Simulation summary

V2Sn in I4/mmm, +2% biaxial strain in the (100) plane by DFT (PBEsol) => lowest optical phonon frequency at Γ (imaginary shown as negative) 165.2 cm-1
Ta2Nb in P4/nmm by PET-OMat-S (machine-learned potential) => lowest optical phonon frequency at Γ (imaginary shown as negative) 45.49 cm-1
Mg2Al2Te4Se in P-3m1, -1% uniaxial strain along [1-100] by HSE06+D3 => lowest optical phonon frequency at Γ (imaginary shown as negative) 25.85 cm-1
Pd2Tl3 in P-3m1 by DFT (PBEsol) => lowest optical phonon frequency at Γ (imaginary shown as negative) 62.50 cm-1
Ba2LaBiO6 in C2/m, -4.5% uniaxial deformation along [010], cell otherwise fixed by HSE12 => lowest optical phonon frequency at Γ (imaginary shown as negative) 33.22 cm-1
palladium monogermanide (PdGe) in P213, 10 GPa by PET-OMAD-S (machine-learned potential) => lowest optical phonon frequency at Γ (imaginary shown as negative) 70.15 cm-1
Cs2TeN2 in R-3m by DFT-LDA => lowest optical phonon frequency at Γ (imaginary shown as negative) 56.74 cm-1
GeBi2Te4 in R-3m by DFT-LDA => lowest optical phonon frequency at Γ (imaginary shown as negative) 33.61 cm-1
Cs2LiInCl6 in P-3m1 by DFT (PBEsol) => lowest optical phonon frequency at Γ (imaginary shown as negative) 32.97 cm-1
Mo2PtNi in I4/mmm by DFT (PBEsol) => lowest optical phonon frequency at Γ (imaginary shown as negative) 138.6 cm-1, phonon-limited basal-plane resistivity at 300 K 19.25 uOhm cm, ρc (phonon-limited, 300 K) 21.66 uOhm cm, electron-phonon coupling strength λ 0.577, mean free path le of conduction electrons at 300 K 4.746 nm
ordered SnS0.25Se0.5Te0.25 in C2/m by r2SCAN meta-GGA => lowest optical phonon frequency at Γ (imaginary shown as negative) -76.61 cm-1
Y2NiAg in Amm2 by PET-OMat-S (machine-learned potential) => lowest optical phonon frequency at Γ (imaginary shown as negative) 93.32 cm-1
RbAgCl2 in P4/nmm by HSE06 hybrid DFT => lowest optical phonon frequency at Γ (imaginary shown as negative) 27.90 cm-1
Ti5MoCo4 in P4/mmm, -0.75% isotropic strain within the (110) plane by EAM (force field) => lowest optical phonon frequency at Γ (imaginary shown as negative) 74.52 cm-1
tetraarsenic trisulfide (As4S3) in R-3m, 1.5 GPa by rVV10 => lowest optical phonon frequency at Γ (imaginary shown as negative) 15.90 cm-1
silver aluminium diselenide (AgAlSe2) in P42/m by vdW-DF3-opt1 => lowest optical phonon frequency at Γ (imaginary shown as negative) 33.30 cm-1